Computed values

Crystal, Symmetry, Method, Remark, Result
La3NdNi2O12Ti2, P-1, r2SCAN+U, 4f moments left out, magnetic moment 0.0 μB/atom
Be2SeS, I-42d, r²SCAN, -, G 63 GPa; E-modulus 153 GPa